Calculated properties

Within r²SCAN+rVV10, Ag₂Fr₂SeS (P2₁/m) is found to have a mean Bader basin volume (Fr) of 47.2 Å³, a mean Bader basin volume (Ag) of 30.7 Å³, a mean Bader basin volume (Se) of 40.5 Å³ and a mean Bader basin volume (S) of 35.6 Å³.
PtBaAsO₆ (P312) was studied in r²SCAN, where its mean Bader basin volume (Ba) equals 26.0 Å³, its mean Bader basin volume (Pt) equals 12.3 Å³, its mean Bader basin volume (As) equals 6.0 Å³ and its mean Bader basin volume (O) equals 14.3 Å³.
In₂Ca₄O (I4₁/amd) was studied in r²SCAN, where its mean Bader basin volume (Ca) equals 15.2 Å³, its mean Bader basin volume (In) equals 44.9 Å³ and its mean Bader basin volume (O) equals 16.6 Å³.
Y2RuSn2 (C2/m) was studied in r²SCAN, where its mean Bader basin volume (Y) equals 17.1 Å³, its mean Bader basin volume (Ru) equals 26.3 Å³ and its mean Bader basin volume (Sn) equals 30.3 Å³.
Within r²SCAN+rVV10, Pb5SnS6 (C2/m) is found to have a mean Bader basin volume (Pb) of 24.3 Å³, a mean Bader basin volume (Sn) of 22.5 Å³ and a mean Bader basin volume (S) of 27.8 Å³.
Within r²SCAN, GaPtZrMg (F-43m) is found to have a mean Bader basin volume (Mg) of 5.6 Å³, a mean Bader basin volume (Zr) of 14.3 Å³, a mean Bader basin volume (Pt) of 29.2 Å³ and a mean Bader basin volume (Ga) of 21.3 Å³.
Rh₅BaSb₃ (Cmcm) was studied in r²SCAN, where its mean Bader basin volume (Ba) equals 26.6 Å³, its mean Bader basin volume (Rh) equals 19.0 Å³ and its mean Bader basin volume (Sb) equals 20.9 Å³.
AgPd₆Sc₅ (Immm) was studied in r²SCAN, where its mean Bader basin volume (Sc) equals 10.6 Å³, its mean Bader basin volume (Pd) equals 22.9 Å³ and its mean Bader basin volume (Ag) equals 19.2 Å³.
La2MgTiO6 (P21/c) was studied in r²SCAN, where its mean Bader basin volume (La) equals 17.5 Å³, its mean Bader basin volume (Mg) equals 4.4 Å³, its mean Bader basin volume (Ti) equals 6.6 Å³ and its mean Bader basin volume (O) equals 12.7 Å³.
TaMo6 (C2/m) was studied in r²SCAN, where its mean Bader basin volume (Ta) equals 14.9 Å³ and its mean Bader basin volume (Mo) equals 16.1 Å³.
CeTlTe₂ (R-3m) was studied in r²SCAN+rVV10, where its mean Bader basin volume (Tl) equals 32.7 Å³, its mean Bader basin volume (Ce) equals 23.1 Å³ and its mean Bader basin volume (Te) equals 45.5 Å³.
Within r²SCAN, HfZrTiNiPd3As4 (Pm) is found to have a mean Bader basin volume (Hf) of 13.6 Å³, a mean Bader basin volume (Zr) of 13.8 Å³, a mean Bader basin volume (Ti) of 10.5 Å³, a mean Bader basin volume (Ni) of 13.3 Å³, a mean Bader basin volume (Pd) of 18.1 Å³ and a mean Bader basin volume (As) of 20.5 Å³.
Within r²SCAN+rVV10, In₄Te₃ (Pnnm) is found to have a mean Bader basin volume (In) of 26.1 Å³ and a mean Bader basin volume (Te) of 40.1 Å³.
Within r²SCAN+U, Cu₃Bi₄BaO₁₂ (Im-3) is found to have a mean Bader basin volume (Ba) of 21.1 Å³, a mean Bader basin volume (Bi) of 15.0 Å³, a mean Bader basin volume (Cu) of 11.2 Å³ and a mean Bader basin volume (O) of 13.0 Å³.
SnCuIrHf (F-43m) was studied in r²SCAN, where its mean Bader basin volume (Hf) equals 13.1 Å³, its mean Bader basin volume (Ir) equals 22.8 Å³, its mean Bader basin volume (Cu) equals 13.2 Å³ and its mean Bader basin volume (Sn) equals 17.6 Å³.
Within r²SCAN, Sc₂SiSe (R-3m) is found to have a mean Bader basin volume (Sc) of 11.4 Å³, a mean Bader basin volume (Si) of 30.0 Å³ and a mean Bader basin volume (Se) of 29.7 Å³.
Within r²SCAN+U+rVV10, MnTl₄I₇ (P2₁/m) is found to have a mean Bader basin volume (Tl) of 31.5 Å³, a mean Bader basin volume (Mn) of 16.4 Å³ and a mean Bader basin volume (I) of 49.2 Å³.
Pd₅V₃ (Cmmm) was studied in r²SCAN, where its mean Bader basin volume (V) equals 10.7 Å³ and its mean Bader basin volume (Pd) equals 17.0 Å³.
Ga₁₂AgCa₂ (P4/nbm) was studied in r²SCAN, where its mean Bader basin volume (Ca) equals 14.8 Å³, its mean Bader basin volume (Ag) equals 19.8 Å³ and its mean Bader basin volume (Ga) equals 20.5 Å³.
Ga₂Cu₂Te₃Se (C2) was studied in r²SCAN+rVV10, where its mean Bader basin volume (Cu) equals 16.4 Å³, its mean Bader basin volume (Ga) equals 17.2 Å³, its mean Bader basin volume (Te) equals 35.8 Å³ and its mean Bader basin volume (Se) equals 29.3 Å³.
orthorhombic FeMnP was studied in r²SCAN, where its mean Bader basin volume (Mn) equals 10.1 Å³, its mean Bader basin volume (Fe) equals 10.3 Å³ and its mean Bader basin volume (P) equals 14.4 Å³.
Within r²SCAN+U, MoCu₃La₄O₁₂ (P2₁/m) is found to have a mean Bader basin volume (La) of 18.2 Å³, a mean Bader basin volume (Cu) of 13.3 Å³, a mean Bader basin volume (Mo) of 9.9 Å³ and a mean Bader basin volume (O) of 14.7 Å³.
CaMg5Au2 (Immm) was studied in r²SCAN, where its mean Bader basin volume (Ca) equals 16.3 Å³, its mean Bader basin volume (Mg) equals 11.7 Å³ and its mean Bader basin volume (Au) equals 53.1 Å³.
Within r²SCAN, Ga₃RuNi₄Y₂ (P-4m2) is found to have a mean Bader basin volume (Y) of 14.9 Å³, a mean Bader basin volume (Ni) of 15.4 Å³, a mean Bader basin volume (Ru) of 18.9 Å³ and a mean Bader basin volume (Ga) of 15.8 Å³.
In₃Pd₂RhLa₃ (P-62m) was studied in r²SCAN, where its mean Bader basin volume (La) equals 22.8 Å³, its mean Bader basin volume (Rh) equals 23.1 Å³, its mean Bader basin volume (Pd) equals 26.3 Å³ and its mean Bader basin volume (In) equals 23.8 Å³.
Within r²SCAN, NbO₂F (Amm2) is found to have a mean Bader basin volume (Nb) of 9.1 Å³, a mean Bader basin volume (O) of 16.7 Å³ and a mean Bader basin volume (F) of 14.5 Å³.
YAgSn2 (P4/mmm) was studied in r²SCAN, where its mean Bader basin volume (Y) equals 16.3 Å³, its mean Bader basin volume (Ag) equals 22.4 Å³ and its mean Bader basin volume (Sn) equals 27.6 Å³.
Al₄La (I4/mmm) was studied in r²SCAN, where its mean Bader basin volume (La) equals 24.0 Å³ and its mean Bader basin volume (Al) equals 20.5 Å³.
Within r²SCAN+U, Pu2BrCl4 (R-3m) is found to have a mean Bader basin volume (Pu) of 22.2 Å³, a mean Bader basin volume (Br) of 42.0 Å³ and a mean Bader basin volume (Cl) of 28.8 Å³.
Within r²SCAN, Ni3AuP8 (R-3) is found to have a mean Bader basin volume (Ni) of 10.5 Å³, a mean Bader basin volume (Au) of 17.5 Å³ and a mean Bader basin volume (P) of 15.4 Å³.
Within r²SCAN, Co₃La₂Ge (R-3m) is found to have a mean Bader basin volume (La) of 20.6 Å³, a mean Bader basin volume (Co) of 16.3 Å³ and a mean Bader basin volume (Ge) of 21.1 Å³.
Within r²SCAN, CdZn3S4 (P-43m) is found to have a mean Bader basin volume (Cd) of 19.6 Å³, a mean Bader basin volume (Zn) of 13.4 Å³ and a mean Bader basin volume (S) of 26.9 Å³.